Calculated properties

According to DFT-PBEsol, ordered Hf0.25Ti0.75Si (Pmmm) has a heat of formation of -0.58 eV per atom.
At the PBE+D3(BJ) level, NaBBr4 (Cmcm) (remark: doubtful: it relaxed to a cell whose proportions differ from the given one's by over 8%; without LO-TO splitting) shows a highest-frequency Γ mode without LO–TO splitting of 583 cm^-1.